Computed values

1. D022-type Ni3Al: SevenNet-0 (machine-learned potential) Hill-averaged shear modulus GH 55.39 GPa, Young's modulus (Voigt–Reuss–Hill average) 150.7 GPa, structural energy difference relative to the Pm-3m form 23.78 meV/atom, isotropic Poisson ratio (VRH) 0.360, longitudinal wave velocity of the polycrystalline aggregate 5.841 km s⁻¹, S-wave velocity of the polycrystalline material 2.731 km s⁻¹; vs measured: Ni3Al (L1_2, Pm-3m): shear modulus 77.3 GPa, Young's modulus 200 GPa (298 K); Ni3Al (Pm-3m): Poisson's ratio 0.305 (polycrystal, 298 K)
2. XeC2O4F2 (space group C2/m): rVV10 Hill-averaged shear modulus GH 4.33 GPa, Young's modulus (Voigt–Reuss–Hill average) 11.56 GPa, isotropic Poisson ratio (VRH) 0.333
3. tetragonal HfMgTi2Sb2 (hafnium magnesium titanium antimonide) (space group I4mm): SevenNet-0 (machine-learned potential) Hill-averaged shear modulus GH 6.44 GPa, Young's modulus (Voigt–Reuss–Hill average) 18.77 GPa, elastic modulus C11 80.37 GPa, elastic modulus C12 55.87 GPa, elastic modulus C13 72.88 GPa, elastic modulus C33 127.2 GPa
4. Ga2Al4AsSb5 (space group P3m1): PET-OMAD-S (machine-learned potential) Hill-averaged shear modulus GH 28.64 GPa, Young's modulus (Voigt–Reuss–Hill average) 72.65 GPa, elastic modulus C11 95.53 GPa, elastic modulus C12 32.72 GPa, elastic modulus C13 28.04 GPa, elastic modulus C33 101.7 GPa
5. Mg2Pb2P3As (space group C2), on the lattice of Mg2Sn2P3As: GGA-PBEsol Hill-averaged shear modulus GH 19.39 GPa, Young's modulus (Voigt–Reuss–Hill average) 52.76 GPa, isotropic Poisson ratio (VRH) 0.361, longitudinal wave velocity of the polycrystalline aggregate 4.158 km s⁻¹, S-wave velocity of the polycrystalline material 1.942 km s⁻¹
6. tetragonal ordered HgSe0.2Te0.8 (space group I-4m2): Stillinger-Weber (force field) Hill-averaged shear modulus GH 15.04 GPa, Young's modulus (Voigt–Reuss–Hill average) 40.51 GPa, elastic modulus C11 65.96 GPa, elastic modulus C12 29.48 GPa, elastic modulus C13 36.50 GPa, elastic modulus C33 58.80 GPa
7. tetragonal KLaSn2O6 (potassium lanthanum tin oxide) (space group P4/mmm): r²SCAN Hill-averaged shear modulus GH 95.15 GPa, Young's modulus (Voigt–Reuss–Hill average) 240.3 GPa, elastic modulus C11 311.4 GPa, elastic modulus C12 85.04 GPa, elastic modulus C13 101.2 GPa
8. cubic DyCuPb intermetallic (space group F-43m): MACE-MPA-0 (machine-learned potential) Hill-averaged shear modulus GH 40.70 GPa, Young's modulus (Voigt–Reuss–Hill average) 102.9 GPa, elastic modulus C11 130.2 GPa, elastic modulus C12 43.60 GPa, elastic modulus C44 39.06 GPa, isotropic Poisson ratio (VRH) 0.263
9. Sc3Co4Hg (space group R-3m): SevenNet-0 (machine-learned potential) Hill-averaged shear modulus GH 26.84 GPa, Young's modulus (Voigt–Reuss–Hill average) 75.08 GPa, elastic modulus C11 165.6 GPa, elastic modulus C12 114.3 GPa, elastic modulus C13 98.02 GPa, elastic modulus C33 160.7 GPa
10. orthorhombic FeMn2PtNi4 intermetallic (space group Pmmm): PET-OMat-S (machine-learned potential) (remark: not the ground state) Hill-averaged shear modulus GH 72.24 GPa, Young's modulus (Voigt–Reuss–Hill average) 181.7 GPa, isotropic Poisson ratio (VRH) 0.258, longitudinal wave velocity of the polycrystalline aggregate 4.645 km s⁻¹, S-wave velocity of the polycrystalline material 2.655 km s⁻¹, elastic-constant Debye temperature TD 382.9 K
11. orthorhombic GeSSe (space group I212121): PET-OMAD-S (machine-learned potential) Hill-averaged shear modulus GH 13.20 GPa, Young's modulus (Voigt–Reuss–Hill average) 32.03 GPa, isotropic Poisson ratio (VRH) 0.213, longitudinal wave velocity of the polycrystalline aggregate 2.978 km s⁻¹, S-wave velocity of the polycrystalline material 1.797 km s⁻¹, elastic-constant Debye temperature TD 202.6 K
12. trigonal In4GaYN6 (indium gallium yttrium nitride) (space group P3): GFN1-xTB (tight binding) Hill-averaged shear modulus GH 18.45 GPa, Young's modulus (Voigt–Reuss–Hill average) 49.88 GPa, elastic modulus C11 99.70 GPa, elastic modulus C12 58.20 GPa, elastic modulus C13 23.99 GPa, elastic modulus C33 98.70 GPa